DFT results

At the r2SCAN+rVV10 level, non-crystalline Ag0.07Ge0.26Te0.22Se0.45 (remark: a learned potential made the glass) shows a clamped-ion relative permittivity of 10.6 and an ε(0) of 17.5.

According to r2SCAN+rVV10, amorphous Hf60La40 oxynitride with 46% N (remark: a learned potential made the glass) has a clamped-ion relative permittivity of 5.56 and an ε(0) of 25.2.